AuCrS2 [R-3m] / PBE (remark: not the ground state) / E_f -0.17 eV per atom
InScSi₂O₇ [#5] / PBEsol / E_f -2.81 eV per atom
MgZnHf₂O₆ [#146] / SevenNet-0 (machine-learned potential) / E_f -2.93 eV per atom
SnMoS₄ [#187] / PET-OMAD-S (machine-learned potential) (remark: doubtful: it includes the strain energy of another functional's geometry) / E_f -0.46 eV per atom
BiAs [#194] / revPBE / E_f 0.09 eV per atom
Sn₄SSeTe₂ [#6] / rev-vdW-DF2 / E_f -0.40 eV per atom
Mn₃Co₂NiGe₆ [#65] / PET-OMat-S (machine-learned potential) / E_f -0.20 eV per atom
Li8SnO6 [P63cm] / MACE-MPA-0 (machine-learned potential) / E_f -1.93 eV per atom
δ′-NbN / PET-OMat-S (machine-learned potential) / E_f -0.94 eV per atom; vs measured: NbN (phase not stated): formation enthalpy = -59 kcal/mol (298 K)
Sr2SI2 [Ibam] / MACE-MPA-0 (machine-learned potential) / E_f -1.90 eV per atom
MgZr₂O₅ [#63] / PBEsol / E_f -3.33 eV per atom
Au₂CuSn [#25] / PBEsol / E_f -0.04 eV per atom